Relaxed structures from a DFT study of interstitial Ga near the interface of amorphous HfO2 on amorphous InGaZn4O7

They can include metastable forms and reference structures, such as a clean host or a free molecule. Learned potentials proposed many of the starting structures, and made any amorphous part.

A periodic cell (Ga12Hf40In11O157Zn44, net moment 1 μB), relaxed in r2SCAN:
264
Lattice="11 0 0 0 11 0 0 0 26.5684" pbc="T T T"
O 4.502 8.721 0.136
O 7.474 8.544 0.191
O 2.97 6.676 0.534
O 10.857 7.145 0.611
In 1.581 2.617 0.853
Zn 2.631 8.522 0.908
Ga 6.894 6.942 0.975
Zn 0.037 10.946 1.046
O 7.138 4.981 1.103
Zn 9.098 5.318 1.077
O 9.654 9.635 1.1
O 1.858 10.173 1.188
O 5.446 0.073 1.423
O 1.598 4.633 1.363
Zn 5.869 2.06 1.508
In 7.711 10.482 1.586
Zn 3.913 5.716 1.896
Zn 3.523 0.007 1.959
O 10.888 1.67 1.985
O 4.872 3.845 2.248
O 7.71 1.567 2.312
O 5.556 6.888 2.322
O 8.48 6.885 2.314
Zn 10.068 8.051 2.296
O 2.703 1.76 2.442
O 9.603 4.217 2.621
Ga 9.3 2.406 2.744
Zn 6.328 4.962 2.867
Zn 1.149 5.123 3.144
Zn 5.43 8.419 3.503
O 7.004 9.7 3.515
Zn 0.999 1.744 3.642
O 3.152 5.586 3.697
O 10.99 6.583 3.663
In 3.598 3.25 3.782
O 4.128 10.093 3.767
O 10.204 9.172 4
In 9.01 5.71 4.108
Zn 5.79 0.185 4.179
O 1.537 3.517 4.32
O 9.893 1.857 4.489
O 7.114 4.794 4.569
O 2.176 8.27 4.579
Zn 10.171 10.973 4.74
O 5.041 1.99 4.813
Ga 0.372 7.96 4.822
Zn 8.245 8.94 4.835
O 1.357 0.265 5.026
Ga 3.296 6.799 5.063
Ga 2.807 9.963 5.064
O 5.028 7.483 5.343
Zn 6.366 3.271 5.468
O 8.188 7.176 5.59
Zn 0.963 4.613 5.869
O 9.985 4.956 5.874
Zn 9.554 3.036 6.093
Zn 6.489 6.124 6.087
O 8.909 10.344 6.13
O 6.049 10.82 6.203
O 2.311 5.966 6.44
Zn 4.674 1.235 6.648
Ga 1.22 1.346 6.59
O 0.035 7.862 6.609
O 7.758 2.393 6.704
Zn 5.343 8.991 6.72
O 5.353 4.555 6.8
O 3.423 9.615 6.784
Ga 7.665 0.486 6.912
O 0.456 2.981 6.913
In 9.412 6.56 7.33
O 2.869 1.151 7.371
Zn 10.298 9.55 7.464
O 0.07 0.347 7.644
Zn 3.721 5.156 7.651
O 7.659 5.478 7.943
Zn 1.588 7.286 7.973
O 6.283 8.238 8.248
O 5.235 1.975 8.401
In 6.606 3.601 8.393
Ga 2.667 10.407 8.4
O 7.644 0.222 8.716
Zn 0.669 3.907 8.699
O 10.931 5.747 8.691
O 9.385 8.377 8.768
O 1.359 9.102 8.761
O 2.62 4.086 8.942
O 3.369 6.84 8.908
Zn 3.329 2.283 9.173
Ga 0.235 0.962 9.395
Zn 4.598 8.29 9.385
Zn 5.728 0.511 9.581
In 6.75 6.407 9.594
O 4.18 10.196 9.556
O 2.031 0.718 9.779
O 10.717 2.643 9.806
In 7.685 9.312 9.79
O 5.331 4.857 9.989
Zn 8.259 1.34 10.424
O 7.387 3.116 10.409
Ga 10.351 5.956 10.449
In 10.949 9.013 10.395
O 10.074 10.948 10.363
In 3.299 5.455 10.534
O 8.487 6.14 10.845
O 6.051 7.999 10.795
O 4.074 2.066 11.02
O 0.594 7.156 11.071
O 6.893 10.991 11.092
Zn 5.588 3.323 11.355
O 8.949 8.903 11.52
In 3.337 10.971 11.499
Zn 8.451 4.282 11.625
O 10.452 4.587 11.713
Zn 10.797 2.648 11.768
O 1.58 9.806 11.936
O 2.274 4.572 12.153
O 3.738 6.869 12.161
Zn 2.099 7.96 12.193
O 9.098 1.64 12.306
Zn 9.382 10.672 12.259
Zn 2.77 2.646 12.433
Zn 8.328 7.389 12.538
Ga 5.203 7.959 12.51
O 4.705 9.731 12.594
Zn 6.373 10.797 12.945
O 1.016 1.845 13.017
Zn 0.572 5.466 13.103
O 5.154 4.007 13.165
O 6.555 7.071 13.417
O 3.739 0.959 13.46
O 8.199 4.147 13.574
Zn 3.518 5.14 13.626
Zn 1.036 10.897 13.706
O 6.562 1.626 13.809
O 1.377 7.163 13.801
Ga 8.283 2.311 13.867
O 9.55 6.699 13.904
O 10.195 10.019 13.897
Zn 6.489 5.12 13.952
Zn 10.741 8.169 14.341
O 7.127 9.632 14.337
O 2.968 3.215 14.465
Zn 4.074 10.283 14.608
Hf 4.825 2.242 14.695
O 10.932 4.309 14.684
O 4.506 8.266 14.816
O 2.166 9.773 14.914
Hf 1.138 2.725 15.019
O 9.297 1.564 15.213
Hf 9.269 5.3 15.361
O 3.109 5.798 15.426
Hf 2.564 7.757 15.443
Hf 8.726 10.366 15.394
O 7.237 5.931 15.62
Hf 6.475 7.882 15.558
O 0.973 0.906 15.671
O 5.123 3.797 16.037
O 4.771 0.709 16.054
O 8.456 8.382 16.137
O 0.626 7.979 16.189
O 8.191 3.807 16.266
O 7.538 0.48 16.607
O 10.239 10.04 16.648
O 1.829 3.34 16.868
Hf 1.296 10.307 16.902
Hf 3.389 4.65 17.071
O 5.35 6.581 17.058
O 5.883 9.104 17.101
Hf 8.727 2.103 17.242
O 9.793 6.064 17.163
O 2.867 8.794 17.23
Hf 6.575 4.74 17.379
Hf 10.061 8.082 17.476
Hf 5.831 0.073 17.705
O 10.249 3.535 18.087
O 1.924 0.702 18.167
Hf 4.423 7.936 18.244
O 10.118 1.051 18.348
O 2.938 6.213 18.298
O 7.227 2.871 18.351
O 4.846 4.269 18.491
Hf 0.889 2.32 18.568
O 0.302 9.428 18.7
O 7.652 5.84 18.774
O 8.726 8.694 18.947
O 4.646 9.918 18.995
O 7.444 0.278 19.082
Hf 9.539 5.125 19.197
O 5.069 1.516 19.263
O 2.273 3.804 19.32
O 0.294 6.876 19.384
Hf 9.328 10.629 19.62
O 5.571 7.386 19.88
Hf 4.154 3.241 20.083
Hf 1.86 5.727 20.065
Hf 7.172 1.998 20.345
Hf 7.614 7.655 20.272
O 8.631 3.659 20.391
Hf 1.019 8.786 20.414
O 2.759 7.612 20.544
O 0.559 2.011 20.573
Hf 4.319 10.995 20.603
O 10.914 4.69 20.791
O 2.36 10.296 20.771
O 8.953 1.155 20.883
O 9.015 6.444 20.879
O 5.887 3.523 21.057
O 10.806 10.351 21.127
O 3.276 1.703 21.198
O 3.595 5.079 21.248
O 8.27 9.477 21.343
O 6.135 0.526 21.485
Hf 9.959 2.777 21.619
Hf 4.64 7.359 21.743
O 4.8 9.409 21.803
Hf 1.522 0.775 21.922
O 10.864 8.005 22.138
O 6.698 7.781 22.177
O 1.402 6.015 22.32
Hf 10.23 5.918 22.409
O 7.775 2.558 22.636
Hf 6.639 9.945 22.647
Hf 6.488 4.122 22.918
O 1.595 3.244 22.958
Hf 9.934 9.885 23.004
O 10.77 1.21 23.059
Hf 2.888 4.639 23.14
O 8.05 5.541 23.162
O 1.256 9.826 23.192
O 10.177 4.04 23.286
O 5.366 5.984 23.255
O 3.438 7.734 23.318
O 4.543 3.428 23.522
O 8.271 10.931 23.53
Hf 1.43 7.764 23.562
O 2.447 0.917 23.788
O 8.664 8.339 24.001
O 5.683 0.599 24.241
Hf 7.12 7.022 24.208
O 5.824 8.793 24.426
O 10.971 6.73 24.54
Hf 7.719 1.549 24.601
Hf 0.389 2.61 24.569
Hf 4.021 1.916 24.812
O 7.053 3.615 24.833
O 2.581 5.835 24.768
Zn 9.01 4.406 24.953
O 10.634 9.652 25.013
Hf 1.753 10.527 25.138
O 9.407 2.314 25.187
Hf 4.098 7.361 25.277
O 2.153 8.491 25.384
O 2.374 3.007 25.498
O 3.642 0.109 25.847
O 5.791 6.342 25.845
O 8.546 6.28 25.765
O 10.974 4.232 25.88
Hf 9.524 8.214 25.931
Hf 5.552 10.298 25.943
O 0.726 1.051 26.017
O 7.371 0.295 26.205
Zn 5.961 4.318 26.286
Hf 1.124 5.83 26.282
O 5.101 2.579 26.363

A periodic cell (Ga12Hf40In11O157Zn44, net moment 1 μB), relaxed in r2SCAN:
264
Lattice="11 0 0 0 11 0 0 0 26.5684" pbc="T T T"
O 4.471 8.411 0.103
O 2.927 6.268 0.575
O 0.218 7.271 0.553
O 9.641 9.416 0.869
In 1.205 2.535 0.971
Ga 7.289 7.061 1.004
O 1.908 9.946 1.019
Zn 0.054 10.736 1.024
O 6.73 8.809 1.133
O 6.17 5.593 1.264
Zn 2.782 8.243 1.305
Zn 5.663 1.746 1.382
Zn 9.72 5.041 1.406
O 5.098 10.887 1.447
O 0.75 4.556 1.535
In 7.955 10.457 1.71
Zn 4.357 5.95 1.973
Zn 3.229 0.021 2.064
O 10.674 1.455 2.066
O 8.682 6.68 2.206
Zn 10.247 7.961 2.18
O 5.181 3.346 2.335
O 7.52 1.407 2.413
O 2.506 1.813 2.435
O 8.802 3.989 2.722
Zn 6.776 4.302 2.714
Zn 5.372 9.132 2.718
O 4.067 7.753 2.803
Ga 9.107 2.172 2.899
Zn 1.402 5.191 3.219
O 3.361 5.386 3.583
In 3.648 3.192 3.724
O 0.007 6.51 3.667
O 6.961 9.896 3.652
Zn 0.876 1.826 3.757
O 10.142 9.124 3.899
O 3.963 10.546 3.912
In 8.939 5.747 4.215
Zn 5.774 0.332 4.338
O 1.611 3.525 4.393
O 2.105 8.381 4.519
O 9.875 1.845 4.588
O 6.986 4.931 4.555
Ga 3.5 7.011 4.622
Zn 10.164 10.901 4.747
Ga 0.334 7.956 4.786
Zn 8.123 8.974 4.881
O 5.019 2.109 4.957
O 1.234 0.287 5.085
Ga 2.719 10.032 5.135
Zn 6.355 3.402 5.525
O 8.215 7.225 5.622
O 5.018 7.44 5.588
Zn 1.006 4.715 5.896
O 9.991 4.985 5.888
Zn 6.427 6.18 6.132
O 8.874 10.361 6.144
Zn 9.549 3.082 6.18
O 2.373 6.125 6.193
O 5.991 10.883 6.333
Ga 1.167 1.389 6.631
O 0.057 7.931 6.587
Zn 4.665 1.353 6.734
O 7.738 2.449 6.732
Zn 5.314 9.009 6.709
O 3.274 9.493 6.848
Ga 7.66 0.537 6.938
O 0.461 3.047 6.92
O 5.315 4.537 6.866
O 2.841 1.131 7.349
In 9.428 6.606 7.364
Zn 3.652 5.297 7.477
Zn 1.964 7.69 7.549
Zn 10.297 9.595 7.455
O 0.003 0.414 7.678
O 7.595 5.565 7.919
O 6.33 8.358 8.286
In 6.562 3.675 8.433
Ga 2.667 10.491 8.441
O 5.202 2.036 8.485
O 7.683 0.298 8.743
Zn 0.636 3.917 8.723
O 10.685 5.6 8.74
O 3.427 6.934 8.815
O 9.395 8.41 8.76
O 1.361 9.186 8.753
O 2.598 4.168 8.866
Zn 3.312 2.385 9.21
Ga 0.229 0.973 9.434
Zn 4.632 8.366 9.383
Zn 5.744 0.558 9.605
In 6.736 6.47 9.601
O 4.184 10.262 9.573
O 2.039 0.812 9.8
O 10.678 2.643 9.839
In 7.699 9.364 9.781
O 5.326 4.918 10.03
In 10.946 8.975 10.34
Zn 8.271 1.391 10.417
O 7.369 3.151 10.426
In 3.268 5.536 10.436
O 10.103 10.917 10.38
Ga 10.302 5.941 10.479
O 6.046 8.043 10.816
O 8.441 6.148 10.883
O 4.066 2.118 11.049
O 6.91 0.018 11.095
O 0.58 7.135 11.063
Zn 5.57 3.38 11.359
In 3.347 0.014 11.511
O 8.944 8.9 11.508
Zn 8.429 4.291 11.639
Zn 10.793 2.661 11.79
O 10.426 4.589 11.756
O 1.603 9.828 11.928
O 2.289 4.614 12.103
O 3.733 6.887 12.136
Zn 2.097 7.98 12.15
Zn 9.397 10.665 12.234
O 9.102 1.636 12.298
Zn 2.756 2.696 12.417
Zn 8.313 7.402 12.529
Ga 5.19 7.976 12.51
O 4.712 9.757 12.606
Zn 6.391 10.799 12.933
O 1.029 1.865 13.028
Zn 0.619 5.464 13.065
O 5.17 4.018 13.187
O 6.543 7.06 13.408
O 3.733 0.977 13.476
O 8.216 4.139 13.593
Zn 3.536 5.177 13.582
Zn 1.058 10.911 13.678
O 6.57 1.623 13.806
O 1.395 7.167 13.766
Ga 8.29 2.302 13.853
O 9.544 6.711 13.894
O 10.222 10.025 13.875
Zn 6.508 5.115 13.96
Zn 10.754 8.169 14.282
O 7.157 9.609 14.298
O 2.994 3.253 14.441
Zn 4.093 10.292 14.596
Hf 4.836 2.253 14.676
O 10.98 4.321 14.674
O 4.518 8.257 14.787
O 2.183 9.794 14.908
Hf 1.18 2.745 15.021
O 9.323 1.559 15.188
Hf 9.304 5.29 15.326
O 3.134 5.806 15.428
Hf 2.578 7.758 15.394
Hf 8.748 10.362 15.354
Hf 6.515 7.868 15.496
O 7.278 5.92 15.613
O 0.976 0.932 15.683
O 4.788 0.706 16.036
O 5.168 3.787 16.055
O 0.639 7.986 16.138
O 8.472 8.376 16.106
O 8.241 3.801 16.272
O 7.552 0.488 16.552
O 10.238 10.04 16.623
O 1.898 3.354 16.871
Hf 1.304 10.298 16.863
O 5.382 6.528 17.025
O 5.903 9.088 17.023
Hf 3.459 4.67 17.072
O 9.821 6.041 17.136
Hf 8.779 2.079 17.205
O 2.883 8.75 17.21
Hf 6.635 4.727 17.369
Hf 10.077 8.053 17.414
Hf 5.863 0.057 17.654
O 1.977 0.666 18.135
O 10.295 3.52 18.105
Hf 4.483 7.921 18.162
O 10.178 1.034 18.307
O 7.277 2.843 18.33
O 3.004 6.189 18.357
Hf 0.948 2.282 18.54
O 4.921 4.251 18.518
O 0.322 9.374 18.632
O 7.721 5.835 18.797
O 8.775 8.647 18.926
O 7.52 0.235 19.011
O 4.719 9.865 18.955
O 5.107 1.461 19.211
Hf 9.619 5.105 19.21
O 2.324 3.721 19.345
O 0.323 6.783 19.348
Hf 9.401 10.592 19.568
O 5.652 7.396 19.795
Hf 4.231 3.183 20.07
Hf 1.874 5.635 20.085
Hf 7.692 7.595 20.232
Hf 7.248 1.949 20.261
Hf 1.102 8.745 20.332
O 8.653 3.626 20.413
O 0.627 1.925 20.547
O 2.42 10.284 20.638
Hf 4.391 10.914 20.573
O 2.77 7.543 20.678
O 9.015 1.118 20.837
O 10.94 4.623 20.798
O 9.042 6.394 20.98
O 5.937 3.32 21.139
O 10.917 10.292 21.057
O 3.647 4.99 21.188
O 3.412 1.609 21.285
O 8.409 9.484 21.318
O 6.224 0.475 21.403
Hf 10.015 2.748 21.599
Hf 4.738 7.278 21.626
Hf 1.614 0.717 21.888
O 4.796 9.383 21.864
O 0.078 7.961 22.047
O 6.764 7.908 22.113
O 1.449 5.878 22.287
Hf 10.263 5.909 22.53
O 5.816 5.798 22.595
Hf 6.71 9.973 22.627
O 7.992 2.498 22.77
O 1.699 3.074 22.851
Hf 9.986 9.759 22.852
O 10.808 1.026 22.963
Hf 6.559 3.967 22.986
Hf 2.903 4.529 23.044
O 1.657 9.772 23.133
O 10.382 3.915 23.338
O 8.256 5.36 23.447
O 3.712 7.304 23.365
Hf 1.704 7.708 23.396
O 4.58 3.396 23.576
O 8.376 10.752 23.624
O 9.013 7.994 23.683
O 2.321 1.061 24.007
Hf 7.142 7.014 23.998
O 5.887 0.618 24.115
Hf 0.48 2.312 24.444
O 0.156 6.69 24.449
O 6.211 8.873 24.463
Hf 4.264 1.631 24.613
Hf 7.873 1.391 24.689
O 2.533 5.592 24.723
O 10.777 9.599 24.826
Zn 8.981 4.129 24.905
O 7.043 3.365 25.016
O 5.674 5.982 25.194
Hf 1.881 10.335 25.201
O 9.595 2.186 25.279
O 2.229 8.296 25.264
Hf 3.952 6.981 25.435
O 3.84 10.804 25.566
O 1.443 3.541 25.741
Hf 9.94 7.983 25.66
O 8.082 7.169 25.914
O 0.841 0.892 26.098
O 10.025 5.085 26.139
Hf 5.627 9.976 26.113
Zn 5.757 4.257 26.247
Hf 1.058 5.581 26.211
O 7.306 0.256 26.335
O 4.742 2.529 26.286

A periodic cell (Ga12Hf40In11O157Zn44, charge +2, net moment 1 μB), relaxed in r2SCAN:
264
Lattice="11 0 0 0 11 0 0 0 26.5684" pbc="T T T"
O 4.456 8.436 0.118
O 2.92 6.287 0.586
O 0.191 7.271 0.567
O 9.63 9.461 0.932
In 1.221 2.539 0.96
Ga 7.292 7.045 0.999
Zn 0.064 10.745 1.005
O 6.728 8.79 1.127
O 1.901 9.957 1.067
O 6.169 5.582 1.283
Zn 2.767 8.25 1.299
Zn 5.681 1.735 1.355
Zn 9.73 5.052 1.412
O 5.125 10.883 1.474
O 0.761 4.543 1.554
In 7.912 10.451 1.69
Zn 4.36 5.985 1.961
Zn 3.244 0.023 2.062
O 10.706 1.46 2.088
O 8.68 6.677 2.224
Zn 10.239 7.971 2.187
O 7.598 1.381 2.424
O 2.524 1.828 2.428
O 5.242 3.293 2.374
O 8.82 3.991 2.737
Zn 6.79 4.319 2.726
Zn 5.378 9.124 2.69
O 4.064 7.762 2.823
Ga 9.151 2.185 2.911
Zn 1.423 5.192 3.222
O 3.386 5.38 3.58
O 6.971 9.892 3.648
In 3.672 3.191 3.713
O 0.018 6.507 3.679
Zn 0.908 1.829 3.757
O 10.148 9.138 3.919
O 3.956 10.56 3.922
In 8.951 5.748 4.223
Zn 5.765 0.308 4.344
O 1.648 3.518 4.407
O 2.108 8.379 4.539
O 9.9 1.838 4.601
O 7.004 4.921 4.574
Ga 3.512 7.014 4.623
Ga 0.337 7.956 4.792
Zn 10.191 10.9 4.798
Zn 8.126 8.977 4.89
O 5.02 2.103 4.966
O 1.245 0.294 5.09
Ga 2.725 10.03 5.144
Zn 6.353 3.395 5.531
O 8.219 7.225 5.627
O 5.019 7.435 5.611
Zn 1.014 4.714 5.901
O 9.994 4.98 5.893
Zn 6.433 6.177 6.133
Zn 9.555 3.079 6.191
O 2.377 6.123 6.198
O 8.871 10.364 6.154
O 5.996 10.877 6.336
Ga 1.175 1.395 6.638
O 0.053 7.928 6.592
Zn 4.668 1.342 6.738
O 7.742 2.45 6.735
Zn 5.313 9.005 6.731
O 0.47 3.051 6.922
O 5.315 4.536 6.867
O 3.28 9.5 6.857
Ga 7.659 0.538 6.95
O 2.846 1.139 7.357
In 9.426 6.607 7.37
Zn 3.658 5.307 7.481
Zn 10.302 9.59 7.473
Zn 1.965 7.691 7.553
O 0.003 0.416 7.67
O 7.583 5.573 7.936
O 6.328 8.363 8.308
In 6.549 3.689 8.441
Ga 2.661 10.493 8.447
O 5.21 2.04 8.479
Zn 0.637 3.918 8.732
O 10.679 5.596 8.735
O 1.35 9.19 8.744
O 7.678 0.301 8.75
O 3.437 6.94 8.822
O 9.381 8.404 8.761
O 2.602 4.178 8.871
Zn 3.308 2.388 9.206
Ga 0.221 0.972 9.432
Zn 4.631 8.374 9.422
Zn 5.728 0.577 9.626
In 6.739 6.486 9.617
O 4.177 10.267 9.576
O 2.032 0.815 9.798
O 10.671 2.642 9.829
In 7.697 9.374 9.795
O 5.332 4.926 10.016
Zn 8.262 1.391 10.425
O 7.363 3.157 10.412
In 3.273 5.543 10.44
In 10.948 8.978 10.351
O 10.093 10.91 10.367
Ga 10.298 5.945 10.475
O 6.05 8.042 10.836
O 8.44 6.145 10.876
O 4.079 2.114 11.027
O 0.582 7.135 11.043
O 6.898 0.017 11.092
Zn 5.572 3.382 11.362
In 3.329 0.013 11.515
O 8.944 8.897 11.502
Zn 8.431 4.292 11.639
O 10.43 4.586 11.737
Zn 10.79 2.659 11.786
O 1.587 9.819 11.902
O 2.301 4.608 12.082
O 3.726 6.907 12.089
Zn 2.088 7.982 12.158
Zn 9.407 10.665 12.236
O 9.095 1.633 12.283
Zn 2.763 2.687 12.41
Zn 8.312 7.408 12.541
Ga 5.176 7.975 12.556
O 4.705 9.763 12.583
Zn 6.382 10.797 12.936
O 1.032 1.857 13
Zn 0.6 5.459 13.068
O 5.16 4.025 13.166
O 6.551 7.04 13.4
O 3.724 0.977 13.45
O 8.206 4.129 13.573
Zn 3.516 5.154 13.593
Zn 1.049 10.91 13.692
O 6.562 1.626 13.784
O 1.4 7.145 13.757
Ga 8.287 2.295 13.853
O 9.557 6.695 13.877
O 10.223 10.008 13.862
Zn 6.502 5.1 13.968
Zn 10.758 8.155 14.293
O 7.167 9.596 14.272
O 2.986 3.244 14.424
Zn 4.087 10.287 14.585
Hf 4.831 2.248 14.672
O 10.97 4.303 14.652
O 4.527 8.23 14.719
O 2.189 9.766 14.879
Hf 1.174 2.732 15.012
O 9.329 1.544 15.173
Hf 9.306 5.283 15.329
Hf 8.75 10.348 15.348
O 3.136 5.79 15.423
Hf 2.583 7.742 15.389
Hf 6.52 7.854 15.494
O 0.992 0.903 15.642
O 7.284 5.908 15.606
O 4.78 0.692 16.011
O 5.164 3.782 16.038
O 0.647 7.964 16.131
O 8.473 8.364 16.098
O 8.242 3.785 16.251
O 7.548 0.481 16.534
O 10.251 10.024 16.605
O 1.886 3.339 16.854
Hf 1.315 10.287 16.855
O 5.39 6.535 17.01
O 5.889 9.089 16.997
Hf 3.448 4.656 17.078
O 9.826 6.033 17.132
Hf 8.775 2.068 17.196
O 2.899 8.75 17.186
Hf 6.635 4.72 17.363
Hf 10.084 8.046 17.414
Hf 5.86 0.052 17.641
O 1.973 0.667 18.117
O 10.288 3.512 18.104
Hf 4.487 7.916 18.16
O 10.179 1.024 18.294
O 7.278 2.845 18.319
O 3.005 6.193 18.344
Hf 0.943 2.28 18.537
O 4.921 4.246 18.506
O 0.334 9.37 18.623
O 7.72 5.831 18.788
O 8.781 8.646 18.922
O 4.727 9.861 18.949
O 7.521 0.236 18.994
O 5.11 1.46 19.204
Hf 9.613 5.097 19.207
O 2.329 3.729 19.319
O 0.326 6.787 19.352
Hf 9.401 10.592 19.562
O 5.653 7.391 19.796
Hf 4.229 3.181 20.065
Hf 1.879 5.639 20.077
Hf 7.242 1.946 20.246
Hf 7.694 7.596 20.227
Hf 1.099 8.741 20.329
O 8.644 3.625 20.415
O 0.626 1.93 20.546
O 2.422 10.28 20.641
Hf 4.392 10.914 20.565
O 2.773 7.542 20.67
O 9.01 1.118 20.83
O 10.936 4.623 20.8
O 9.041 6.392 20.974
O 5.937 3.32 21.134
O 10.917 10.292 21.052
O 3.647 4.987 21.184
O 3.408 1.611 21.274
O 8.41 9.488 21.32
O 6.224 0.477 21.403
Hf 10.007 2.743 21.595
Hf 4.738 7.286 21.627
Hf 1.613 0.717 21.876
O 4.8 9.384 21.861
O 6.768 7.904 22.114
O 0.071 7.961 22.055
O 1.451 5.884 22.289
Hf 10.27 5.901 22.509
O 5.802 5.803 22.624
Hf 6.712 9.972 22.62
O 7.998 2.495 22.782
O 1.713 3.09 22.861
Hf 9.985 9.772 22.851
O 10.811 1.031 22.965
Hf 6.562 3.969 22.972
Hf 2.915 4.544 23.046
O 1.633 9.775 23.14
O 10.386 3.91 23.339
O 8.261 5.366 23.441
O 3.707 7.327 23.368
Hf 1.696 7.707 23.401
O 4.59 3.402 23.586
O 8.368 10.756 23.628
O 9.004 8.021 23.701
O 2.324 1.064 24
Hf 7.145 7.013 23.999
O 5.872 0.607 24.138
Hf 0.482 2.33 24.433
O 0.144 6.696 24.464
O 6.197 8.866 24.47
Hf 4.258 1.644 24.62
Hf 7.877 1.405 24.679
O 2.53 5.616 24.727
Zn 8.982 4.135 24.898
O 10.764 9.633 24.857
O 7.045 3.377 25.013
O 5.673 6.01 25.227
Hf 1.871 10.347 25.186
O 9.599 2.182 25.282
O 2.216 8.314 25.274
Hf 3.949 7.008 25.433
Hf 9.941 7.995 25.647
O 3.823 10.831 25.604
O 1.466 3.548 25.744
O 8.099 7.154 25.923
O 0.856 0.909 26.117
Hf 5.615 9.989 26.086
Zn 5.744 4.27 26.215
O 10.044 5.042 26.153
Hf 1.056 5.585 26.212
O 7.282 0.277 26.35
O 4.745 2.545 26.301
